* orthorhombic SrCuCmS₃ [No. 63]: r²SCAN shifted to the HSE06 gap computed absorption onset relative to the band gap 0.62 eV, direct absorption edge (α = 10 μm⁻¹) 3.38 eV, direct contribution to the absorption coefficient at 589 nm 0.00 per μm, maximum theoretical PV efficiency for a 0.5-micrometer-thick absorber (direct absorption only) 5.2 %
* triclinic C₁₇H₁₃AgClN₃O₄S [No. 2]: r²SCAN+rVV10 average volume per atom 10.0 Å^3/atom